Rb₂SrAs₂O₇ (space group C2/c, No. 15) was studied in r²SCAN shifted to the HSE06 gap, where its refractive index n (λ → ∞) equals 1.64, its ε_inf equals 2.68, its refractive index at 589 nm equals 1.65, its optical birefringence (λ → ∞) equals 0.030, its optical anisotropy Δn (589 nm) equals 0.031 and its Abbe number equals 55.
TiSnS₃ (space group P2₁/m, No. 11) was studied in r²SCAN+rVV10, where its shortest Ti–S bond length equals 2.41 Å and its shortest Sn–S bond length equals 2.56 Å.
Fe₂CoSi (space group Pmmm, No. 47) was studied in DFT-r2SCAN, where its small-sphere absorption in water over the 400–700 nm range equals 14 μm²/μm³ and its small-sphere absorption in water over the 700–1350 nm range equals 5.2 μm²/μm³.
HgPbP₁₄ (space group Pnma, No. 62) was studied in DFT-r2SCAN, where its E_g (r2SCAN, no SOC) equals 1.57 eV.